| Formula | Symmetry | Case | Theory | Remark | Density of electronic states g(E) within roughly 0.4 eV on either side of the Fermi level [states/eV per atom] |
|---|---|---|---|---|---|
| ZrSi2 | Cmcm | Sc substituting for Zr, 25% Sc | DFT (PBEsol) | doubtful: the average over energy may be far from the value at the Fermi level itself, and can even change the other way | 0.203 |
| monoclinic Y₃Ru₃Ga₈ | C2/m, #12 | - | r2SCAN+SOC | - | 0.490 |
| cubic TaRhCu₄ | F-43m, #216 | - | DFT (PBEsol) | - | 0.416 |
| hexagonal VNiGa | P6₃/mmc, #194 | Va_Ga×, 36-atom supercell | r2SCAN+rVV10 | - | 0.875 |
| Ta5AlSi2 | I4/mcm | Ge substituting for Si, 6.25% Ge | hybrid DFT (HSE06) | - | 0.197 |
| tetragonal Y₂HfIr₃ | P4/mmm, #123 | - | hybrid DFT (HSE06) | - | 0.359 |
| Co2NiCuAl4 | Amm2 | In substituting for Al (site 1 of 2), 1 in 16 | DFT (LDA) | - | 0.514 |
| orthorhombic TaNb₂N₃ | Imm2, #44 | Vac_Ta×, 24-atom supercell | DFT (PBEsol) | - | 0.291 |